Relaxed structures from a DFT study of randomly placed Sc atoms on Al sites in Sc2Al (P63/mmc); 5.9 per 100 lattice sites, or 18% of the Al sites

They can include metastable forms, forms that only their symmetry keeps from distorting, and reference structures, such as a clean host or a free molecule. Many lattices were held, and may come from another functional. Learned potentials proposed many of the starting structures, and made any amorphous part.

A periodic cell (56 Al and 148 Sc atoms), relaxed in PBEsol with the lattice free:
204
Lattice="9.7741 -0.012 -12.2744 7.3284 12.7249 6.148 9.7623 -8.4593 12.2568" pbc="T T T"
Sc 9.764 0.045 -9.215
Sc 12.23 4.211 -9.191
Al 12.184 1.439 -7.953
Sc 12.214 -1.382 -7.721
Al 14.654 5.651 -7.68
Sc 9.777 2.803 -7.286
Sc 9.716 -0.209 -6.152
Sc 12.37 4.369 -6.165
Sc 14.703 -0.084 -6.148
Sc 14.667 8.489 -6.135
Sc 12.148 1.484 -5.011
Sc 9.77 5.621 -5.002
Sc 7.392 1.409 -4.742
Sc 14.595 -2.834 -4.627
Al 7.29 -1.42 -4.644
Sc 14.662 5.687 -4.608
Al 12.173 7.061 -4.554
Al 17.095 7.086 -4.627
Sc 17.091 9.881 -4.561
Al 14.67 11.313 -4.586
Al 14.615 2.86 -4.479
Sc 12.21 -1.375 -4.371
Al 9.783 2.888 -4.285
Sc 4.873 0.014 -3.066
Sc 9.695 0.019 -3.09
Sc 7.336 4.202 -3.059
Sc 12.216 4.214 -3.094
Sc 14.671 8.465 -3.069
Sc 17.134 -4.296 -3.028
Sc 14.621 0.106 -3.044
Sc 17.004 4.247 -3.049
Al 12.127 1.296 -2.143
Sc 14.685 -2.782 -1.667
Al 7.284 1.404 -1.671
Sc 9.748 5.65 -1.714
Al 9.76 -2.805 -1.622
Sc 7.271 -1.455 -1.63
Sc 17.1 1.426 -1.564
Sc 19.515 2.989 -1.576
Sc 12.248 7.118 -1.572
Sc 14.651 11.294 -1.559
Al 14.66 5.678 -1.544
Sc 17.091 7.066 -1.547
Al 12.214 9.908 -1.48
Al 17.094 9.887 -1.525
Sc 14.681 -5.717 -1.438
Sc 14.482 2.837 -1.389
Al 19.576 5.764 -1.424
Sc 17.271 -1.451 -1.3
Sc 4.866 2.77 -1.254
Sc 9.804 2.766 -1.323
Sc 12.179 -1.392 -1.072
Sc 12.208 -4.433 -0.014
Sc 16.951 -4.201 0.027
Sc 4.946 -0.173 0.007
Sc 9.463 -0.069 -0.028
Sc 19.659 0.129 -0.034
Sc 17.125 4.236 0.041
Sc 7.356 4.324 -0.004
Sc 12.176 4.477 0.021
Sc 9.801 8.448 -0.011
Sc 14.634 8.494 -0.007
Sc 19.494 8.51 0.013
Sc 14.819 0.008 0.107
Sc 12.116 1.417 0.698
Sc 19.553 -2.864 1.259
Sc 2.426 1.424 1.287
Sc 17.153 -7.041 1.352
Sc 14.533 -2.85 1.394
Sc 9.841 -2.799 1.422
Al 19.597 2.849 1.395
Al 2.429 -1.407 1.528
Al 7.31 -1.437 1.463
Sc 7.264 1.448 1.463
Sc 14.645 5.702 1.497
Al 7.349 7.085 1.529
Al 12.181 7.096 1.49
Al 17.089 7.055 1.539
Sc 22.031 7.121 1.511
Sc 17.026 9.851 1.539
Al 9.771 11.236 1.531
Al 14.678 -5.677 1.555
Sc 17.256 1.358 1.604
Sc 19.526 5.635 1.587
Sc 4.942 5.672 1.572
Sc 9.741 5.658 1.629
Sc 12.215 9.881 1.613
Al 17.084 -1.52 1.7
Sc 21.978 1.397 1.659
Al 9.807 2.785 1.728
Al 4.842 2.866 1.701
Sc 14.616 2.733 1.797
Al 19.582 -5.636 1.917
Al 12.254 -1.221 2
Sc 9.691 -0.015 3.02
Sc 4.811 0.125 3.029
Sc 17.181 -4.268 3.082
Sc 12.124 -4.157 3.089
Sc 14.927 -0.065 3.125
Sc 19.527 -0.14 3.063
Sc 7.31 4.186 3.11
Sc 12.221 4.309 3.073
Sc 17.051 4.308 3.12
Sc 22.072 4.294 3.065
Sc 14.698 8.435 3.079
Sc 19.471 8.441 3.11
Sc 9.717 8.527 3.082
Sc 12.358 1.333 3.723
Al 19.617 -2.906 4.302
Sc 7.225 -1.432 4.426
Sc 19.577 2.814 4.407
Al 24.508 5.669 4.439
Al 17.114 -7.071 4.477
Sc 9.771 -5.668 4.534
Sc 14.641 -5.705 4.491
Al 9.687 -2.826 4.518
Sc 14.612 -2.783 4.509
Al 7.311 1.418 4.519
Al 14.631 5.665 4.506
Sc 12.193 7.102 4.509
Sc 21.959 -1.379 4.636
Al 17.094 1.478 4.591
Sc 24.416 2.849 4.627
Al 19.542 5.639 4.627
Sc 7.314 7.069 4.575
Al 7.324 9.879 4.606
Sc 9.773 11.322 4.618
Al 4.827 -2.839 4.716
Sc 17.262 -1.414 4.737
Al 22.016 1.423 4.67
Sc 4.878 2.821 4.729
Sc 9.818 2.778 4.745
Al 9.732 5.663 4.652
Sc 17.065 7.076 4.655
Al 12.173 9.875 4.686
Sc 12.065 -1.325 4.978
Sc 14.594 2.881 5.04
Sc 12.245 -4.356 6.127
Sc 7.336 -4.207 6.101
Sc 16.905 -4.221 6.123
Sc 9.472 -0.051 6.083
Sc 14.81 -0.076 6.133
Sc 19.594 0.201 6.142
Sc 21.877 4.191 6.15
Sc 7.356 4.325 6.14
Sc 17.311 4.274 6.128
Sc 12.068 4.517 6.122
Sc 9.784 8.475 6.142
Sc 14.586 8.548 6.146
Sc 7.324 12.514 6.165
Sc 12.18 1.468 6.982
Sc 9.955 -2.721 7.504
Sc 7.297 1.508 7.544
Sc 14.666 5.609 7.549
Sc 12.194 -7.175 7.638
Sc 17.079 1.472 7.633
Al 19.559 2.855 7.628
Al 12.228 7.106 7.58
Sc 14.615 -5.641 7.745
Sc 14.633 -2.734 7.704
Sc 22.012 1.431 7.719
Al 17.081 7.071 7.673
Sc 7.289 -1.476 7.814
Al 17.173 -1.391 7.786
Al 9.795 2.85 7.772
Sc 9.751 5.695 7.794
Sc 19.551 5.677 7.809
Sc 12.189 9.897 7.847
Sc 9.76 -5.597 7.871
Al 12.295 -1.205 7.943
Al 14.566 2.775 7.956
Sc 12.262 4.229 9.148
Sc 14.76 8.438 9.13
Sc 12.231 -4.198 9.249
Sc 9.81 -0.016 9.167
Sc 14.683 0.06 9.219
Sc 19.522 0.051 9.173
Sc 17.024 4.218 9.184
Sc 22.062 4.249 9.17
Sc 9.679 8.519 9.207
Al 12.185 -7.038 10.545
Al 9.805 -2.926 10.464
Sc 12.208 1.436 10.525
Sc 12.228 7.117 10.529
Al 14.675 -2.86 10.709
Al 17.133 1.449 10.709
Sc 19.551 2.86 10.688
Al 14.641 5.678 10.693
Sc 17.055 -1.339 10.772
Al 19.531 5.65 10.807
Sc 12.206 -1.46 10.855
Sc 14.719 2.863 10.871
Sc 9.807 -5.66 11.247
Sc 12.167 4.228 12.246
Sc 12.374 -4.083 12.331
Sc 14.6 -0.001 12.285
Sc 21.954 4.242 12.272
Sc 17.156 4.282 12.276
Sc 14.675 5.537 13.713
Sc 17.083 1.423 13.77
Al 12.23 -1.42 13.873
Al 14.644 2.764 13.856
Sc 14.671 0.018 15.361
Sc 17.09 4.243 15.382

A periodic cell (56 Al and 148 Sc atoms), relaxed in PBEsol with the lattice free:
204
Lattice="-7.3335 4.2337 12.2816 -7.3045 12.6858 -6.1184 -12.2372 -12.7323 -6.1391" pbc="T T T"
Sc -19.518 -0.012 -12.209
Sc -17.004 1.326 -10.754
Sc -17.231 -4.284 -9.2
Sc -19.566 -0.088 -9.189
Sc -14.667 -5.699 -7.896
Al -21.876 1.361 -7.915
Sc -17.088 -1.48 -7.761
Al -17.142 1.373 -7.776
Al -14.635 5.545 -7.762
Al -14.645 -2.87 -7.569
Sc -12.146 6.992 -7.615
Sc -14.609 2.677 -7.46
Sc -19.538 2.768 -7.177
Sc -17.045 -4.265 -6.153
Sc -12.384 -4.336 -6.181
Sc -19.391 -0.184 -6.156
Sc -14.579 -8.432 -6.115
Sc -14.829 -0.227 -6.112
Sc -16.933 4.341 -6.115
Sc -12.396 4.425 -6.095
Sc -9.826 8.489 -6.127
Sc -12.207 1.399 -5.12
Sc -21.943 1.365 -4.978
Al -14.706 -5.684 -4.779
Sc -9.91 -2.937 -4.818
Sc -7.413 1.518 -4.765
Sc -9.752 5.561 -4.756
Sc -19.583 -2.875 -4.701
Sc -17.124 1.434 -4.715
Sc -19.471 5.507 -4.663
Al -17.126 -1.46 -4.606
Al -17.087 7.011 -4.615
Al -12.174 7.036 -4.573
Al -7.346 7.019 -4.567
Sc -7.323 9.833 -4.635
Sc -12.242 9.853 -4.591
Sc -12.245 -7.03 -4.531
Al -9.764 -5.73 -4.517
Sc -14.669 -2.892 -4.462
Al -12.263 -1.37 -4.484
Al -14.609 2.795 -4.456
Al -9.749 11.241 -4.503
Sc -12.232 -9.941 -4.391
Sc -14.653 5.649 -4.401
Sc -7.312 -1.459 -4.279
Al -19.605 2.724 -4.236
Al -9.88 2.78 -4.169
Sc -9.687 -8.488 -3.062
Sc -7.373 -4.441 -3.119
Sc -17.234 -4.268 -3.071
Sc -12.158 -4.279 -3.115
Sc -19.515 -0.024 -3.062
Sc -14.71 0.027 -3.132
Sc -9.766 0.037 -3.078
Sc -12.179 4.204 -3.054
Sc -9.741 8.454 -3.066
Sc -14.705 -8.584 -3.05
Sc -17.131 4.129 -3.046
Sc -21.953 4.209 -3.031
Sc -7.336 4.215 -3.047
Sc -14.611 8.509 -3.018
Al -7.32 1.435 -1.876
Sc -14.672 -5.693 -1.777
Sc -5.004 -2.809 -1.82
Sc -12.205 1.333 -1.765
Sc -9.707 -2.815 -1.674
Sc -21.975 1.348 -1.653
Al -19.555 5.666 -1.677
Al -12.249 -7.161 -1.565
Sc -12.349 -1.575 -1.571
Sc -17.079 -1.439 -1.596
Al -17.108 1.363 -1.603
Al -2.44 1.404 -1.566
Al -9.766 5.643 -1.629
Sc -17.054 7.022 -1.595
Sc -12.206 7.071 -1.551
Al -7.316 9.861 -1.58
Al -17.135 -7.087 -1.492
Sc -9.811 -5.728 -1.527
Sc -22.101 -1.521 -1.547
Sc -24.504 2.808 -1.544
Sc -14.702 2.839 -1.479
Al -4.882 5.651 -1.502
Sc -7.325 7.063 -1.517
Al -12.13 9.868 -1.548
Al -14.75 -2.946 -1.43
Sc -19.59 -2.83 -1.421
Al -14.626 5.659 -1.423
Sc -14.608 11.173 -1.439
Sc -9.735 11.302 -1.361
Sc -4.92 2.811 -1.301
Sc -19.475 2.859 -1.312
Sc -9.699 2.825 -1.206
Sc -7.34 -1.24 -1.105
Sc -7.306 -4.404 -0.063
Sc -14.772 -8.295 0.033
Sc -17.141 -4.349 0.015
Sc -12.198 -4.321 0.003
Sc -9.942 -0.089 -0.009
Sc -4.723 -0.138 -0.027
Sc -19.608 -0.044 0.045
Sc -14.627 0.007 -0.028
Sc -22.092 4.05 0.018
Sc -12.288 4.309 -0.042
Sc -7.287 4.44 0.027
Sc -9.774 8.377 -0.022
Sc -12.342 12.694 -0.001
Sc -16.983 4.331 0.07
Sc -19.304 8.361 0.051
Sc -14.685 8.377 0.077
Sc -7.301 1.434 1.048
Sc -19.614 5.577 1.326
Al -22.026 -1.448 1.379
Sc -17.108 1.443 1.429
Sc -2.507 1.404 1.418
Sc -12.168 1.532 1.439
Al -19.614 -5.636 1.464
Sc -9.629 -2.86 1.512
Sc -14.627 -2.806 1.463
Al -24.457 2.734 1.492
Sc -9.787 5.611 1.487
Al -12.185 7.08 1.526
Sc -17.088 9.933 1.479
Sc -12.168 9.886 1.483
Sc -17.223 -7.129 1.622
Sc -14.67 -5.618 1.631
Sc -17.099 -1.486 1.559
Sc -12.195 -1.421 1.634
Al -14.659 2.815 1.551
Sc -14.571 5.612 1.607
Sc -4.874 5.65 1.569
Al -7.347 7.063 1.569
Al -14.614 11.281 1.6
Sc -22.012 1.345 1.722
Al -19.588 2.788 1.693
Al -4.949 2.83 1.744
Al -9.735 11.314 1.674
Sc -19.643 -2.854 1.793
Al -7.277 -1.262 1.821
Al -9.651 2.804 1.811
Sc -17.095 7.019 1.836
Al -21.967 7.051 1.79
Sc -17.061 -4.255 3.135
Sc -12.215 -4.26 3.093
Sc -14.683 -0.001 3.075
Sc -9.766 0.004 3.059
Sc -4.814 0.018 3.074
Sc -19.435 0.084 3.12
Sc -17.135 4.162 3.104
Sc -12.148 4.211 3.074
Sc -21.927 4.257 3.113
Sc -7.337 4.263 3.079
Sc -9.776 8.449 3.071
Sc -19.591 8.475 3.097
Sc -14.624 8.505 3.105
Sc -17.073 12.645 3.065
Sc -12.2 12.66 3.058
Al -19.439 5.678 4.222
Al -14.65 -2.844 4.304
Al -12.209 1.327 4.364
Sc -7.324 1.413 4.358
Sc -19.587 -5.682 4.499
Al -9.817 -2.816 4.528
Al -17.078 1.39 4.475
Al -14.744 5.687 4.532
Al -17.076 9.766 4.467
Al -17.095 -7.043 4.619
Sc -14.582 2.835 4.585
Al -9.782 5.652 4.563
Sc -12.227 7.007 4.583
Sc -7.364 7.028 4.61
Al -12.263 9.836 4.6
Al -14.632 14.056 4.615
Al -19.54 -2.846 4.736
Sc -4.778 2.81 4.72
Sc -14.686 11.274 4.671
Sc -17.071 -1.45 4.823
Sc -19.549 2.866 4.777
Sc -9.853 2.853 4.776
Sc -12.275 -1.433 4.921
Sc -14.657 -5.616 4.959
Sc -17.158 7.037 5.17
Sc -9.603 -0.011 6.072
Sc -7.279 4.219 6.105
Sc -14.473 8.51 6.139
Sc -12.163 12.699 6.131
Sc -17.333 -4.342 6.211
Sc -14.71 0.184 6.174
Sc -16.925 4.036 6.162
Sc -12.308 4.298 6.205
Sc -9.84 8.465 6.174
Sc -14.653 -2.867 7.287
Sc -12.123 1.343 7.312
Sc -9.762 5.622 7.62
Sc -7.335 1.443 7.698
Al -4.835 2.768 7.737
Sc -12.209 9.902 7.745
Al -12.254 -1.421 7.849
Al -9.797 2.815 7.796
Al -12.233 7.062 7.75
Sc -7.402 4.199 9.22
Sc -12.179 4.338 9.225
Sc -9.913 8.319 9.241
Sc -9.72 2.797 10.774

A periodic cell (56 Al and 148 Sc atoms), relaxed in PBEsol with the lattice free:
204
Lattice="-9.7801 -0.0208 12.2531 -7.3253 12.7082 -6.1402 -14.6866 -8.4856 -6.1255" pbc="T T T"
Al -19.605 2.823 -10.734
Sc -19.638 5.637 -10.628
Sc -19.569 0.008 -9.167
Sc -21.989 4.095 -9.158
Sc -17.138 4.214 -9.208
Al -17.048 1.452 -7.85
Al -14.683 5.603 -7.762
Al -22.014 1.434 -7.659
Al -12.221 9.861 -7.741
Sc -17.128 -1.357 -7.637
Sc -19.54 2.78 -7.629
Al -19.592 5.617 -7.644
Sc -17.124 7.051 -7.648
Sc -14.653 2.813 -7.195
Sc -17.298 4.374 -6.16
Sc -14.657 -8.447 -6.082
Sc -17.074 -4.219 -6.104
Sc -14.779 -0.178 -6.119
Sc -19.658 -0.058 -6.111
Sc -22.026 4.227 -6.12
Sc -12.111 4.461 -6.097
Sc -14.627 8.376 -6.132
Sc -9.812 8.375 -6.119
Sc -12.255 1.422 -5.071
Sc -17.09 1.467 -4.9
Al -21.957 -1.507 -4.799
Sc -14.754 5.476 -4.773
Sc -12.216 9.929 -4.757
Al -14.763 -5.686 -4.722
Sc -14.602 -2.861 -4.667
Al -7.323 7.071 -4.659
Al -17.142 -1.413 -4.607
Al -24.461 2.788 -4.591
Al -19.565 2.832 -4.576
Sc -9.711 5.624 -4.569
Al -17.127 7.06 -4.591
Sc -7.352 9.873 -4.635
Al -9.766 11.352 -4.575
Sc -21.991 1.356 -4.512
Al -9.841 2.765 -4.545
Sc -19.594 5.649 -4.537
Sc -24.5 5.629 -4.368
Sc -12.286 7.068 -4.361
Al -12.235 -1.32 -4.342
Sc -17.199 -7.042 -4.198
Al -14.633 2.664 -4.175
Sc -19.567 -2.864 -4.149
Sc -12.209 -4.179 -3.068
Sc -16.903 -4.109 -3.077
Sc -14.709 -0.174 -3.075
Sc -9.784 -0.059 -3.052
Sc -24.525 -0.022 -3.1
Sc -19.398 0.156 -3.103
Sc -26.921 3.985 -3.117
Sc -21.945 4.15 -3.101
Sc -17.13 4.218 -3.096
Sc -12.233 4.257 -3.08
Sc -9.785 8.515 -3.056
Sc -14.725 8.565 -3.114
Sc -7.384 4.239 -3.046
Sc -19.525 -5.642 -1.931
Sc -21.889 -1.414 -1.862
Al -14.564 5.881 -1.874
Sc -12.403 1.421 -1.785
Al -12.25 9.768 -1.829
Al -9.773 -2.867 -1.654
Sc -26.916 1.301 -1.67
Sc -4.979 2.755 -1.739
Sc -7.344 7.07 -1.654
Sc -14.708 -5.718 -1.642
Al -14.646 -2.878 -1.551
Sc -17.166 -1.513 -1.562
Sc -16.967 1.44 -1.586
Sc -24.406 2.845 -1.602
Sc -9.762 2.814 -1.56
Al -9.805 5.677 -1.593
Sc -22.041 7.008 -1.644
Sc -17.122 7.013 -1.552
Al -17.109 9.861 -1.648
Sc -7.343 -1.472 -1.474
Al -7.364 1.349 -1.471
Al -22 1.369 -1.501
Sc -19.587 2.833 -1.528
Al -19.588 5.664 -1.508
Sc -9.841 11.285 -1.483
Al -24.514 5.658 -1.355
Al -17.14 -7.096 -1.272
Sc -12.177 -1.473 -1.283
Sc -2.455 1.457 -1.343
Sc -14.704 3.156 -1.347
Sc -4.882 5.582 -1.34
Al -19.599 -2.893 -1.209
Sc -12.18 7.086 -1.013
Sc -14.868 8.514 -0.071
Sc -19.585 -8.318 0.004
Sc -12.287 -4.405 -0.006
Sc -21.984 -4.322 -0.01
Sc -17.133 -4.304 -0.007
Sc -24.446 0.007 -0.039
Sc -19.518 -0.032 -0.026
Sc -14.715 -0.023 -0.006
Sc -9.67 0.095 -0.002
Sc -4.94 0.07 0.028
Sc -12.081 4.073 -0.012
Sc -26.931 4.175 -0.038
Sc -17.277 4.231 0.04
Sc -7.347 4.183 0.014
Sc -21.998 4.267 0.002
Sc -19.557 8.371 -0.03
Sc -9.507 8.482 -0.021
Sc -12.202 9.831 1.102
Al -19.559 -5.636 1.153
Al -4.833 2.899 1.175
Sc -14.61 5.654 1.162
Al -14.725 -5.695 1.443
Sc -9.807 -2.83 1.351
Sc -22.025 -1.406 1.417
Sc -12.154 1.287 1.414
Sc -21.929 1.465 1.431
Al -21.963 7.101 1.435
Sc -17.149 9.905 1.437
Sc -24.546 -2.891 1.467
Sc -14.618 -2.87 1.464
Al -17.096 -1.475 1.466
Sc -26.998 1.331 1.483
Al -9.74 2.811 1.543
Sc -9.816 5.715 1.454
Al -26.964 -1.454 1.626
Al -7.364 -1.407 1.574
Sc -17.143 1.354 1.636
Sc -24.489 2.779 1.642
Al -19.531 2.839 1.556
Sc -14.618 2.776 1.603
Sc -24.33 5.67 1.568
Sc -19.591 5.653 1.604
Al -17.111 7.053 1.554
Al -14.639 11.265 1.574
Sc -21.968 -7.061 1.744
Sc -19.525 -2.883 1.701
Sc -7.25 1.437 1.664
Al -12.209 -1.466 1.755
Al -12.286 7.115 1.92
Sc -22.123 -4.077 3.037
Sc -16.964 -4.129 3.032
Sc -24.454 -0.082 3.047
Sc -17.169 4.245 3.045
Sc -7.538 4.22 3.049
Sc -12.132 4.277 3.031
Sc -19.515 8.528 3.029
Sc -14.727 8.508 3.013
Sc -12.216 -4.204 3.07
Sc -4.955 -0.219 3.102
Sc -14.649 -0.131 3.072
Sc -9.727 -0.069 3.082
Sc -19.667 0.002 3.083
Sc -22.032 4.138 3.108
Sc -19.557 -5.687 4.083
Al -22.104 1.362 4.283
Sc -14.633 5.62 4.411
Sc -24.374 -5.685 4.5
Al -24.443 -2.824 4.526
Sc -12.273 1.43 4.525
Sc -22.023 7.049 4.463
Al -14.647 -2.874 4.567
Sc -17.129 -1.458 4.558
Al -17.196 1.366 4.631
Sc -14.795 2.753 4.613
Sc -9.737 2.815 4.596
Al -19.585 5.618 4.628
Al -9.632 5.668 4.609
Sc -17.175 7.054 4.584
Al -17.126 9.857 4.55
Sc -14.731 11.316 4.603
Al -19.576 -2.908 4.663
Sc -7.312 -1.418 4.694
Al -7.276 1.414 4.711
Sc -19.653 2.769 4.668
Al -21.929 -7.07 4.765
Sc -12.205 -1.442 4.775
Sc -12.116 6.962 4.793
Sc -21.975 -1.398 4.851
Sc -22.012 -4.364 6.087
Sc -17.104 -4.257 6.095
Sc -14.762 -0.003 6.132
Sc -9.687 0.062 6.141
Sc -17.143 4.202 6.084
Sc -12.236 4.165 6.111
Sc -14.736 8.453 6.072
Sc -19.38 -0.053 6.151
Sc -19.539 -5.714 7.472
Sc -19.611 -2.811 7.606
Sc -14.657 -2.832 7.619
Al -14.675 2.793 7.556
Al -9.758 2.768 7.628
Al -17.121 -1.452 7.692
Sc -17.112 1.403 7.721
Sc -12.23 1.393 7.706
Sc -14.695 5.609 7.68
Al -12.243 -1.406 7.782
Sc -17.174 -4.236 9.144
Sc -14.658 -0.108 9.227
Sc -9.845 -0.1 9.229
Sc -12.176 4.265 9.253
Sc -12.248 -1.474 10.815
